Simulation summary

When TlCuP2S6 [R3] is calculated with DFT (r2SCAN), the electronic dielectric permittivity εel (r2SCAN meta-GGA) is 8.02.

When Rh2O3(III) is calculated with DFT (r2SCAN), the electronic dielectric permittivity εel (r2SCAN meta-GGA) is 14.47.

When Ca4BiBr5 [C2/m] is calculated with DFT (r2SCAN), the electronic dielectric permittivity εel (r2SCAN meta-GGA) is 4.06.

When tetragonal GaIn2F5 [#123] is calculated with DFT (r2SCAN), the electronic dielectric permittivity εel (r2SCAN meta-GGA) is 3.10.

When orthorhombic BeBF5 [#19] is calculated with DFT (r2SCAN), the electronic dielectric permittivity εel (r2SCAN meta-GGA) is 1.77.

We ran DFT (r2SCAN) on rhombohedral MgAl2O7B2 [#167] and found that its electronic dielectric permittivity εel (r2SCAN meta-GGA) is 2.42.

We ran DFT (r2SCAN) on orthorhombic TaLaON2 [#24] and found that its electronic dielectric permittivity εel (r2SCAN meta-GGA) is 9.37.

We ran DFT (r2SCAN) on orthorhombic K2Se3 [#62] and found that its electronic dielectric permittivity εel (r2SCAN meta-GGA) is 5.17.

When Li3Bi2O2F5 [Cmc21] is calculated with DFT (r2SCAN), the electronic dielectric permittivity εel (r2SCAN meta-GGA) is 3.24.

We ran DFT (r2SCAN) on orthorhombic MgNaAs [#62] and found that its electronic dielectric permittivity εel (r2SCAN meta-GGA) is 7.40.

When cubic NiK2Cl6 [#225] is calculated with DFT (r2SCAN), the electronic dielectric permittivity εel (r2SCAN meta-GGA) is 4.54.

When orthorhombic Hf2Y2O7 [#38] is calculated with DFT (r2SCAN), the electronic dielectric permittivity εel (r2SCAN meta-GGA) is 4.34.

When rhombohedral LuRbS2 [#166] is calculated with DFT (r2SCAN), the electronic dielectric permittivity εel (r2SCAN meta-GGA) is 4.57.

We ran DFT (r2SCAN) on tetragonal SrNa2P4O12 [#125] and found that its electronic dielectric permittivity εel (r2SCAN meta-GGA) is 2.46.

When orthorhombic CaKCl3 [#62] is calculated with DFT (r2SCAN), the electronic dielectric permittivity εel (r2SCAN meta-GGA) is 2.53.

When BeSiO3 [I-42d] is calculated with DFT (r2SCAN), the electronic dielectric permittivity εel (r2SCAN meta-GGA) is 2.60.

We ran DFT (r2SCAN) on cubic Na2Te [#225] and found that its electronic dielectric permittivity εel (r2SCAN meta-GGA) is 3.89.

We ran DFT (r2SCAN) on orthorhombic TiCs2O3 [#63] and found that its electronic dielectric permittivity εel (r2SCAN meta-GGA) is 3.53.

When rhombohedral MgSiF6 [#148] is calculated with DFT (r2SCAN), the electronic dielectric permittivity εel (r2SCAN meta-GGA) is 1.88.

When beta-Mg2P2O7 [#12] is calculated with DFT (r2SCAN), the electronic dielectric permittivity εel (r2SCAN meta-GGA) is 2.63.

When tetragonal CuCsC2 [#131] is calculated with DFT (r2SCAN), the electronic dielectric permittivity εel (r2SCAN meta-GGA) is 3.53.

When Be5(BF4)2F8 [P-4] is calculated with DFT (r2SCAN), the electronic dielectric permittivity εel (r2SCAN meta-GGA) is 1.42.

When orthorhombic ScCuRaSe3 [#63] is calculated with DFT (r2SCAN), the electronic dielectric permittivity εel (r2SCAN meta-GGA) is 7.57.

When tetragonal CaC2 [#139] is calculated with DFT (r2SCAN), the electronic dielectric permittivity εel (r2SCAN meta-GGA) is 3.73.